Computed values

Crystal & Case & Functional & Remark & Transition-state destabilization relative to the clean surface, both energies referenced to the gas (positive = less stable) [eV] \\
\hline
reaction N2H4* → 2 NH2* on Rh(211) precovered with 1.7 (EtCp) per nm² & 1.78 nm² cell & optB88-vdW//rev-vdW-DF2 & the same calculation in rev-vdW-DF2 missed its lab check on clean surfaces' barriers; the clean surface's cell may differ in width & 0.23 \\
reaction RuCl2(CO)3* → RuCl2(CO)2* + CO* on Al-terminated RuAl(100) precovered with 3.7 C2H5 per nm² & 1.07 nm² cell & RPBE//rev-vdW-DF2 & it binds differently on the clean surface & 2.16 \\
surface step BH3* + F* → BH2* + HF* on an Mo(321) slab carrying 10.8 preadsorbed F atoms per nm² & 1.11 nm² cell & r2SCAN+rVV10//rev-vdW-DF2 & the same calculation in rev-vdW-DF2 missed its lab check on clean surfaces' barriers; it binds differently on the clean surface & 1.99 \\
the reaction Ru(dmpd)2* + O* → Ru(CH3C(CH)CHC(CH2)CH3)(dmpd)* + OH* on Ru(0001) precovered with 5.0 O per nm² & 1.59 nm² cell, dmpd: 2,4-dimethylpentadienyl & optB88-vdW//rev-vdW-DF2 & the same calculation in rev-vdW-DF2 missed its lab check on clean surfaces' barriers; the clean surface's cell may differ in width & 0.40 \\
dissociation of adsorbed IrF6 into adsorbed IrF5 and F on Si-precovered Ir(211) (3.7 Si atoms per nm²) & 1.09 nm² cell & RPBE//rev-vdW-DF2 & the clean surface was searched harder than the layer; the clean surface's value is doubtful; further bonds break past the saddle; it binds differently on the clean surface; the top lies below the separated reactants or products & -1.10 \\
SiH3Cl(ads) → SiH2Cl(ads) + H(ads) on WSi2(112) (tetragonal, Si termination, Cl precoverage 8.0 nm⁻²) & 1.24 nm² cell & RPBE//rev-vdW-DF2 & the layer has a lower arrangement that the search missed; the surface itself rearranges; the layer rearranges into a higher form than its reference, and a lower one may exist; may include a further rebuilding of the surface; the clean surface's value is doubtful; it binds differently on the clean surface & 1.96 \\
AlH(CH3)2* → AlH(CH3)* + CH3* over NiAl(110) terminated by Al and Ni, cyclopentadienyl precoverage 3.7 nm⁻² & 1.64 nm² cell & r2SCAN+rVV10//rev-vdW-DF2 & the same calculation in rev-vdW-DF2 missed its lab check on clean surfaces' barriers; the barrier may be far too high, as the path may not begin at the reactant's lowest pose; the clean surface's cell may differ in width & 0.65 \\
*Si3H8 + *F → *SiH3SiH2SiH2 + *HF on C54-TiSi2(111), Si-terminated, with 13.2 F/nm² preadsorbed & 1.36 nm² cell & r2SCAN+rVV10//rev-vdW-DF2 & the same calculation in rev-vdW-DF2 missed its lab check on clean surfaces' barriers; the layer has a lower arrangement that the search missed; the barrier may be too high, as the path starts above the reactants' lowest state; the surface itself rearranges; the layer rearranges into a lower form than its reference; the search may have missed a lower arrangement of the layer; may include a further rebuilding of the surface; the layer is metastable; it binds differently on the clean surface & 0.40 \\
the reaction H2O* → OH* + H* on Si-terminated IrSi(011) (axes b < a < c) precovered with 5.1 OH per nm² & 1.57 nm² cell & optB88-vdW//rev-vdW-DF2 & the same calculation in rev-vdW-DF2 missed its lab check on clean surfaces' barriers; it binds differently on the clean surface & 0.76 \\